Calculated properties

When As_{P} in BP in I4̄m2, tetragonal (biaxial ε_∥ = +1.6% on (001), doping level 1/16) is calculated with DFT-PBE, the substitution energy E_sub is 0.8 eV. We ran DFT (LDA) on As_{Se} (site 4 of 4) in WTaSe₄ in P3̄m1, trigonal (substituted fraction x = 1/24) (remark: doubtful: it includes the strain energy of another functional's geometry) and found that its substitution energy E_sub is 1.7 eV. We ran DFT (LDA) on P substituting for S (next to 1 Nb and 2 W) in Nb2WMoS8 in Pmm2 (1 in 16) (remark: doubtful: it includes the strain energy of another functional's geometry) and found that its substitution energy E_sub is 2.1 eV. When H_{C} (next to 4 C) in SiC in Pmm2, orthorhombic (biaxial ε_∥ = +2.4% on (010), doping level 1/16) is calculated with TPSS (remark: doubtful: it includes the strain energy of another functional's geometry), the substitution energy E_sub is 1.9 eV. We ran DFT-r2SCAN on Al_{In} (site 1 of 2) in Ga₂InN₃ in Cm, monoclinic (substituted fraction x = 1/4) (remark: doubtful: it includes the strain energy of another functional's geometry) and found that its substitution energy E_sub is -3.0 eV. When In_{Pb} (next to 1 Se and 5 Te) in SnPb₃SeTe₃ in P4/mmm, tetragonal (substituted fraction x = 1/12) is calculated with PW91 (remark: doubtful: it includes the strain energy of another functional's geometry), the substitution energy E_sub is 0.3 eV. When Fe_{Cu} (next to 1 Au, 1 Cu and 6 Sn) in Sn₄Cu₃Au in P3̄m1, trigonal (substituted fraction x = 1/12) is calculated with DFT-PBE (remark: doubtful: it includes the strain energy of another functional's geometry), the substitution energy E_sub is 0.7 eV. We ran DFT-PBEsol on Pb_{Al} in ordered In₀.₅Al₀.₂₅Ga₀.₂₅P₀.₅As₀.₅ in Fmm2, orthorhombic (substituted fraction x = 1/4) (remark: doubtful) and found that its substitution energy E_sub is 1.9 eV. We ran DFT-PBEsol on B_{C} in ordered Hf₀.₅Zr₀.₅C in R3̄m, rhombohedral (substituted fraction x = 1/32) (remark: doubtful) and found that its substitution energy E_sub is 1.2 eV. We ran PET-OMat-S (machine-learned potential) on As_{Se} (next to 3 Nb) in NbVSe₂S₂ in P3m1, trigonal (substituted fraction x = 1/8) (remark: doubtful: it includes the strain energy of another functional's geometry) and found that its substitution energy E_sub is 1.1 eV. We ran DFT-r2SCAN on Si substituting for As in ThCr2Si2-type BaRh2As2 in I4/mmm (1 in 10) and found that its substitution energy E_sub is 0.0 eV. We ran DFT-PBEsol on Ni_{Ti} (site 1 of 2) in ordered Ba₀.₅Sr₀.₅TiO₃ in P4mm, tetragonal (substituted fraction x = 1/8) and found that its substitution energy E_sub is 8.3 eV. We ran DFT-PBE on Bi substituting for S in AgInSSe in R3m (1 in 7) (remark: doubtful: it includes the strain energy of another functional's geometry) and found that its substitution energy E_sub is 1.7 eV. When Cd_{In} (site 4 of 4) in GaIn₂N₃ in P3m1, trigonal (substituted fraction x = 1/12) is calculated with DFT-PBEsol (remark: doubtful), the substitution energy E_sub is 2.2 eV. We ran rVV10 on Sb_{Si} (site 4 of 4) in MoSi₄C₅ in P3m1, trigonal (substituted fraction x = 1/16) (remark: doubtful: it includes the strain energy of another functional's geometry) and found that its substitution energy E_sub is 3.3 eV. When Ga_{Ge} in PdPtGeSi in P2₁/m, monoclinic (substituted fraction x = 1/8) is calculated with DFT-PBE, the substitution energy E_sub is -0.5 eV. When Ga_{As} in InPd₅As in P4/mmm, tetragonal (substituted fraction x = 1/4) is calculated with DFT-PBE, the substitution energy E_sub is -0.1 eV. We ran PET-OMat-S (machine-learned potential) on Sb_{Te} in ordered Sn₀.₅Ge₀.₅S₀.₅Te₀.₅ in R3m, rhombohedral (substituted fraction x = 1/7) and found that its substitution energy E_sub is 0.7 eV. When Li_{Zn} in ZnMg₂O₃ in C2/c, monoclinic (substituted fraction x = 1/6) is calculated with DFT-PBE, the substitution energy E_sub is 0.0 eV. When Zr_{In} in ordered In₀.₅Al₀.₅N in I4̄2d, tetragonal (substituted fraction x = 1/8) is calculated with SevenNet-l3i5 (machine-learned potential), the substitution energy E_sub is -2.5 eV. We ran DFT (LDA) on Sb_{Ge} in ordered Sn₀.₅Ge₀.₅ in P6₃mc, hexagonal (substituted fraction x = 1/18) (remark: doubtful: it includes the strain energy of another functional's geometry) and found that its substitution energy E_sub is 0.4 eV. When Sb_{Se} (site 3 of 4) in SnTiSe₄ in P3m1, trigonal (substituted fraction x = 1/16) is calculated with DFT-r2SCAN (remark: doubtful: it includes the strain energy of another functional's geometry), the substitution energy E_sub is 2.0 eV. When F_{O} (4-fold site) in ordered Sn₀.₅Si₀.₅O₂ in Cmmm, orthorhombic (substituted fraction x = 1/16) is calculated with DFT-PBEsol (remark: doubtful), the substitution energy E_sub is 0.3 eV. When O_{N} (site 4 of 4) in Zr₅HfN₆ in Pmmm, orthorhombic (substituted fraction x = 1/12) is calculated with DFT-PBE (remark: doubtful: it includes the strain energy of another functional's geometry), the substitution energy E_sub is -1.5 eV. When Ta_{Zr} in ordered BaZr₀.₅Ti₀.₅O₃ in Fm3̄m, cubic (substituted fraction x = 1/4) is calculated with DFT-PBE (remark: doubtful), the substitution energy E_sub is 1.5 eV. When Ca_{La} in La₂NP in R3̄m, rhombohedral (substituted fraction x = 1/14) is calculated with DFT (LDA) (remark: doubtful: it includes the strain energy of another functional's geometry), the substitution energy E_sub is 1.2 eV. When I_{Te} in ordered GeS₀.₅Se₀.₂₅Te₀.₂₅ in Pm, monoclinic (substituted fraction x = 1/4) is calculated with DFT (LDA) (remark: doubtful: it includes the strain energy of another functional's geometry), the substitution energy E_sub is -0.6 eV. When In_{Mg} in B4 MgO (substituted fraction x = 1/18) is calculated with MACE-MPA-0+D3(BJ) (machine-learned potential), the substitution energy E_sub is 3.4 eV. When Ag_{Au} in Au₄Ti in C2/m, monoclinic (substituted fraction x = 1/24) is calculated with DFT-PBEsol, the substitution energy E_sub is 0.2 eV. When P substituting for Se in MnSe in R-3m (1 in 14) is calculated with DFT-PBEsol, the substitution energy E_sub is 0.6 eV. We ran DFT-r2SCAN on Re_{Nb} (site 2 of 3) in Nb₃W in Pmmm, orthorhombic (in-plane biaxial strain of -0.8%, (100) orientation (pseudocubic {110}), 1-in-24 substitution) and found that its substitution energy E_sub is -0.9 eV. We ran DFT-PBE on Si_{Al} in ordered AgAl₀.₅Ga₀.₅Te₂ in I4̄, tetragonal (substituted fraction x = 1/4) and found that its substitution energy E_sub is 1.8 eV.